Calculated properties

Within r²SCAN+rVV10, the (100) surface plane of Ag2Li3NaSb2 in P-4m2 is found to have an E_surf of 0.62 J m-2. The (0001) surface of MnNi4Ga2Al in R-3m was studied in DFT-r2SCAN, where its E_surf equals 1.83 J m-2. Within DFT-r2SCAN, the (0001) surface of CaLa3ZnAl5Th4Si6O10 in R3m is found to have an E_surf of 0.98 J m-2. Within DFT-r2SCAN, the (010) surface of NaMgF3 in Pnma is found to have an E_surf of 0.67 J m-2.